DFT results

- MgPb₄S₅ (space group Immm), neutral Pb vacancy (VPb) (site 2 of 2), 30-atom cell, from the pure elements: DFT (r2SCAN) defect formation energy 2.27 eV
- Sn₄Bi₂P (space group R3̄m), neutral Sn vacancy (VSn) (3-fold site), 28-atom cell, from the pure elements: DFT (PBEsol) (remark: doubtful) defect formation energy 0.92 eV
- MgHfPt₂Sb₂ (space group Fdd2), neutral antisite Hf on the Pt sublattice (HfPt), 24-atom cell, from the pure elements: DFT (PBEsol) defect formation energy 4.42 eV
- W₂P₃ (space group C2/m), neutral P vacancy (VP) (site 1 of 3), 30-atom cell, W-rich: hybrid DFT (HSE06) (remark: doubtful: it includes the strain energy of another functional's geometry) defect formation energy 3.00 eV
- Zn6SeTe5 (space group Cm), neutral Se-on-Te antisite (site 4 of 5), 36-atom cell, from the pure elements: hybrid DFT (HSE06) (remark: doubtful: it includes the strain energy of another functional's geometry) defect formation energy -0.44 eV
- ScNiAl (space group P31m), neutral Sc vacancy (VSc), 27-atom cell, from the pure elements: DFT (PBEsol) defect formation energy 3.28 eV
- MgHg₃Se₂Te₂ (space group Pmm2), neutral Te vacancy (VTe) (next to 2 Hg and 2 Mg), 32-atom cell, from the pure elements: DFT (r2SCAN) defect formation energy 2.03 eV
- Sn₄GeSi₉ (space group Cm), neutral Sn vacancy (VSn) (site 1 of 4), 42-atom cell, from the pure elements: hybrid DFT (HSE06) (remark: doubtful: it includes the strain energy of another functional's geometry) defect formation energy -0.18 eV
- Mo2CrRuN4 (space group P3m1), neutral Cr-on-Mo antisite (site 2 of 2), 32-atom cell, from the pure elements: hybrid DFT (HSE06) (remark: doubtful: it includes the strain energy of another functional's geometry) defect formation energy 1.11 eV
- YNbN2 (space group Pnma), neutral Nb vacancy, 32-atom cell, from the pure elements: DFT (PBEsol) defect formation energy 3.89 eV
- Mg₃Cd₃S₅Te (space group Cm), neutral S vacancy (VS) (site 5 of 5), 36-atom cell, from the pure elements: PET-OMat-S (machine-learned potential) defect formation energy 3.25 eV
- Mg₃BN₃ (space group P4/mmm), neutral B vacancy (VB), 56-atom cell, from the pure elements: DFT (r2SCAN) defect formation energy 5.32 eV
- Ba₂SrInO (space group P4/mmm), neutral Ba vacancy (VBa), 40-atom cell, from the pure elements: DFT (r2SCAN) defect formation energy 1.55 eV
- MgHf₄N₅ (space group I4/m), neutral H in an interstitial position (Hᵢ), 30-atom cell, from the pure elements: revTPSS (remark: doubtful: it includes the strain energy of another functional's geometry) defect formation energy 1.56 eV
- Mo2VSnS8 (space group P3m1), neutral Mo vacancy (site 1 of 2), 36-atom cell, from the pure elements: DFT (r2SCAN) (remark: doubtful: it includes the strain energy of another functional's geometry) defect formation energy 5.94 eV
- Sc₅CSe₄ (space group I4/m), neutral C interstitial (Cᵢ), 30-atom cell, from the pure elements: BEEF-vdW (remark: doubtful: it includes the strain energy of another functional's geometry) defect formation energy -0.60 eV